Calculated properties

## interstitial H in a non-crystalline In-Ga-Zn mixed oxide (In:Ga:Zn = 2:1:1 by moles of metal), 171-atom model no. 1, EF = E_CBM, chemical potential from ½H2
DD-PBE0 results
remark: a learned potential made the glass; the activation energy is too high, to judge by measurements
sum of the lowest formation energy and the long-range migration barrier, charge +1: 0.48 eV

## HfZrO4 (HZO) (Pc), tantalum interstitial (Ta_i), chemically ordered alloy, most stable configuration on the diffusion path
DFT-r2SCAN results
remark: a rival form or path lies close; the supercell may bias an open shell's anisotropy; not checked against measurements
lowest principal elastic dipole moment at charge +2 and EF = Ev (positive sign: defect expands the lattice): 19.3 eV
intermediate principal value of the elastic dipole tensor (positive = expansive) for charge state +2, Fermi level at the VBM: 25.4 eV
elastic dipole tensor, max. principal value (q = +2, EF at VBM, > 0 for expansion): 29.9 eV

## CH-precovered Rh(111) (4.0 CH per nm²) with adsorbed C2H4, 1.01 nm² surface supercell
optB88-vdW//rev-vdW-DF2 results
remark: the same calculation in rev-vdW-DF2 missed its lab check on clean surfaces
E_ads (negative if bound): -1.04 eV
change in adsorption energy relative to the clean surface (positive = weaker binding): 0.19 eV

## substitutional B on Si sites at the WSi2(110)/TiN(111) interface (tetragonal WSi2, Ti-terminated TiN), interfacial solute density of one atom per 0.71 nm², 4:9 surface cells in coincidence at 0.2°, TiN side strained by 1.2% and 0.4%
DFT-r2SCAN results
remark: this method missed its lab check; an idealized interface, with no sites tried inside the TiN; the conductor would break within itself first
change in Griffith work of interfacial separation per solute atom (Rice-Wang, negative if embrittling), solute on the TiN fracture surface: 1.35 eV
change in Griffith work of interfacial separation due to the solute, per unit area, solute on the TiN free surface after cleavage: 0.31 J m⁻²